Calculated properties

Task: estimate the r²SCAN-D4/SMD//B3LYP-D4 result for the aqueous oxidation of the Ge-Ge bond of GeH(GeH3)(SiH3)-GeH3 (a cluster model of SiGe) by peracetic acid (etchant conc. 1 M, single-step oxidation, 3 added explicit H₂O) (remark: this method missed its lab check; the change with temperature is unreliable; B3LYP-D4 and ωB97M-V disagree, so the saddle may be misplaced; ωB97M-V's barriers for Ge and SiGe are far above those from measured etch rates).
Answer: log10 of the reaction rate per bond in 1/s from the Eyring equation at 80 °C with 1 M etchant -2.7

Task: estimate the r²SCAN on r²SCAN+rVV10 geometries result for one Ar atom in amorphous SiO2 structure of typical density obtained via bond-switching moves (remark: the same calculation in r2SCAN+rVV10 missed its lab check on average over such films; the glass is a bond-switching model).
Answer: median permeation barrier over 5 cells (highest point on the lowest-barrier path through the glass, relative to the free gas) 1.17 eV and activation energy for diffusion, from the most stable site to the top of the easiest path through the glass (median of 5 cells) 1.14 eV

Q: What does rev-vdW-DF2 give for CN* → C* + N* on Ir(211) (remark: this method missed its lab check)?
A: The forward activation barrier from the adsorbed reactant is 1.18 eV.

Task: estimate the r²SCAN+rVV10//PBE0-D3(BJ) result for the gas-phase reaction cyclo[CH(CH(CH3)2)CH2CH2CH(CH3)CH2CH2] → cyclo[CH(CH3)CH2CH2CHCH2CH2] + CH3CHCH3 (remark: not checked against measurements).
Answer: 298 K enthalpy of reaction 302.1 kJ mol⁻¹

Task: estimate the r²SCAN+rVV10 result for HfCl4 adsorbed on Si(100)-(2×1), with one Cl on each dimer atom (coverage 0.85 per nm², intact).
Answer: total Bader charge summed over the adsorbate atoms, net of nuclear charge 0.00 e and E_vac(after adsorption) − E_vac(before adsorption) 0.12 eV

Q: What does HSE06 give for nitrogen replacing oxygen paired with germanium replacing indium (N(O)–Ge(In)) in cubic indium(III) oxide (charge +1, spin 1/2, on the In site with 6 O at a mean 2.18 Å, about C1 symmetry, nucleus: Ge with 5 O at 1.93 to 1.99 Å and 1 N at 1.96 Å, part of the defect, 1.96 Å from the atom with the most spin) (remark: this charge is never the stable one; the isotropic part lacks core polarization)?
A: The isotropic hyperfine coupling A_iso of the ⁷³Ge nucleus is 19.4 MHz and the uniaxial part (A∥ − A_iso)/2 of the Ge-73 hyperfine tensor is 0.37 MHz.

Task: estimate the r²SCAN on r²SCAN+rVV10 geometries result for a surface Ni atom (bonded to 6 Al and 4 Ni, and to In of the adsorbate; 0.2 Å below the adsorbate-free surface's top heavy atom; one of 2 alike) beside reacted InMe3 (split into C2H6In (on Al and Ni) and CH3 (on Al and Ni)) on bare NiAl (110) substrate (at a coverage of 1.08/nm²) (remark: other products may be lower).
Answer: Ni Bader charge (ground state) -1.80 e and Bader charge on core-ionised Ni, counting the hole's positive charge -0.97 e

Task: estimate the PBEsol ΔSCF on r²SCAN+rVV10 geometries result for a Ru atom (in C8H10O2Ru; bonded to 6 C, and to 2 Al of the surface) of reacted tricarbonyl(2,3-dimethylbutadiene)ruthenium (split into C8H10O2Ru (on Al and Ru) and CO (on Ru)) on bare RuAl (110) substrate (at a coverage of 1.00/nm²) (remark: not checked against measurements; other products may be lower; less sure for a transition metal in a compound).
Answer: core-level Ru 3d5/2 binding-energy shift (relative to Ru bonded to 7 C in gaseous Ru(dmbd)(CO)3, after adding the adsorbate-free surface's work function) -2.70 eV

Task: estimate the r2SCAN result for a Ga atom (bonded to 4 O at 1.80 to 1.94 Å) in amorphous InGaZnO4 with a low mass density of 5.24 g cm⁻³ (defect-free, melt-quenched sample 1) (remark: such values missed their lab check; a learned potential made the glass).
Answer: ⁷¹Ga quadrupolar coupling constant C_Q 18.8 MHz and electric-field-gradient (EFG) asymmetry η 0.46

Task: estimate the PBEsol + Boltzmann transport with a constant mean free path result for tetragonal Sc2BC2 in I4/mmm, No. 139 (r2SCAN lattice parameters and atomic positions) (remark: the same calculation in r2SCAN missed its lab check; a component's sign depends on the scattering that is assumed).
Answer: ordinary R_H at 295 K (H ∥ a, low-field limit, negative if electron-like) 0.417 ×10⁻¹⁰ m³/C, weak-field ordinary Hall constant at 295 K for a c-axis field (positive if hole-like) 1.87 ×10⁻¹⁰ m³/C and orientation-averaged normal Hall coefficient at 295 K (low field, negative for n-type conduction) 0.900 ×10⁻¹⁰ m³/C

Q: What does B2GP-PLYP-D3(BJ)//ωB97X-D3(BJ) give for the gas-phase dissociative electron attachment e⁻ + HfCl3(Me-amd) → HfCl3 + Me-amd⁻ (Me-amd: N,N'-dimethylacetamidinato) (remark: not checked against measurements)?
A: The thermochemical threshold at 0 K is 3.67 eV.

Q: What does PBE0-D3(BJ) give for gaseous Bi(OtBu)3?
A: The dipole moment is 2.48 D, the HOMO level is -7.02 eV, the computed HOMO–LUMO gap is 6.40 eV, the E_ZPVE is 986.2 kJ mol⁻¹, the standard molar entropy S°_m(298 K) is 650 J/(mol K) and the strongest infrared absorption peak, harmonic wavenumber is 968 1/cm.

Task: estimate the LAK with a full core hole on r²SCAN geometries result for an O atom (neighbours Ga at 1.86 Å (which has 4 O), Zn at 1.96 Å (4 O), In at 2.15 Å (5 O), Zn at 2.29 Å (4 O); 2.83 Å from the defect) at an O vacancy (charge +2; the missing O was bonded to 1 In, 1 Ga and 2 Zn; nearest metals In at 2.2 Å, Zn at 2.6 Å, Zn at 2.8 Å, Ga at 2.9 Å and Zn at 3.0 Å) in amorphous In-Ga-Zn-O (In:Ga:Zn = 5:1:6) (broadened by 1 eV, energy scale aligned to the experimental peak of ZnO) (remark: such values missed their lab check; a learned potential made the glass; the structure isn't a minimum in HSE06).
Answer: O K-edge onset energy (σ = 0.25 Mb) 531.57 eV, centre of gravity of the oxygen K-edge X-ray absorption spectrum over 528–548 eV 538.42 eV, energy position of peak 1 of 4 in the O K-edge X-ray absorption near-edge structure 535.3 eV, hν at the 2nd of 4 O K-edge absorption maxima 537.4 eV, hν at O K-edge XAS peak 3 of 4 543.4 eV and X-ray absorption peak energy E_p (O K edge, 4th of 4 peaks) 546.7 eV

Q: What does r²SCAN+rVV10 give for the ligand transfer F* + Zn(CH3)2 → CH3* + ZnF(CH3), which hands CH3 to a top Hf atom (originally bonded to 5 F and 1 O) on amorphous HfO2 with 6.7×10¹⁴ F atoms/cm² (1.19 nm² surface cell) (remark: not checked against measurements; one patch of a glass that a learned potential made; the surface is metastable, as it has a lower form)?
A: The adsorption energy before reaction (negative if bound) is -1.04 eV, the overall reaction energy, separated reactants to separated products is 1.17 eV, the reaction energy from the separated reactants to the adsorbed products, before desorption is 0.00 eV and the desorption energy of the volatile product is 1.17 eV.

Task: estimate the PBEsol on r²SCAN geometries result for B_i at the (111) ESF in cubic copper (Cu) in Fm-3m, No. 225 (remark: not checked against measurements).
Answer: ΔE_seg, most favourable site in the fault, negative values favouring segregation -0.092 eV

Q: What does r²SCAN+rVV10 give for pseudomorphic Al on TiN(111) with a full monolayer of O on the next N sites?
A: The biaxial misfit strain relative to the film's own fcc (111) plane (tensile positive) is 5.9 %.